MS-PBEl predicts that Ru3Si2 (P-3m1) has an enthalpy of formation of -0.28 eV/atom.
hybrid DFT (HSE06) gives NaPd2 (No. 227) an enthalpy of formation of -0.22 eV/atom.
DFT (r2SCAN) predicts that AuSnSb (No. 198) has an enthalpy of formation of -0.10 eV/atom.
DFT-PBEsol gives InGaAsSb (No. 9) an enthalpy of formation of -0.16 eV/atom.
OFR2 predicts that CuInSb (No. 129) has an enthalpy of formation of 0.04 eV/atom.
DFT-PBEsol predicts that TiNi2 (No. 63) has an enthalpy of formation of -0.44 eV/atom.
r2SCAN+D3(BJ) gives NaHClBr (Cm) an enthalpy of formation of -1.25 eV/atom.
WC gives ZrAuAg2 (No. 119) (remark: doubtful: it includes the strain energy of another functional's geometry) an enthalpy of formation of -0.25 eV/atom.
PET-OMat-S (machine-learned potential) gives AgSbSn (No. 38) (remark: doubtful: it relaxed to a cell whose proportions differ from the given one's by over 8%) an enthalpy of formation of 0.09 eV/atom.
DFT (r2SCAN) predicts that MgZn3Te4 (No. 156) has an enthalpy of formation of -0.67 eV/atom.
DFT (r2SCAN) gives CaScCo2Pb2 (No. 164) an enthalpy of formation of -0.18 eV/atom.
optB88-vdW gives HfTi2InC (No. 123) an enthalpy of formation of -0.57 eV/atom.
TPSS predicts that LaPd2Ga (No. 166) (remark: doubtful: it includes the strain energy of another functional's geometry) has an enthalpy of formation of -0.80 eV/atom.
hybrid DFT (HSE06) predicts that Ta2Nb2VN5 (P-6m2) (remark: doubtful: it includes the strain energy of another functional's geometry) has an enthalpy of formation of -1.25 eV/atom.
HSE06+D3(BJ) gives PdSnS4 (No. 12) an enthalpy of formation of -0.47 eV/atom.
hybrid DFT (HSE06) gives In3SbTe2 (IST) (No. 139) an enthalpy of formation of -0.27 eV/atom.